DFT results

Formula & Space group & System & Theory & Remark & Photon energy at α = 1 × 10⁴ cm⁻¹ [eV] \\
\hline
Al2Te3 & Cc & gap: HSE06, wavelength: 589, thickness: 500 & r²SCAN+rVV10 with independent particles and HSE06's gap, where absorption reaches 1 per μm & by direct transitions alone, 0.25 eV above the indirect gap & 2.33 \\
CuKSe & #194 & gap: HSE06, wavelength: 808, thickness: 500 & r²SCAN with independent particles and HSE06's gap, where absorption reaches 1 per μm & - & 1.35 \\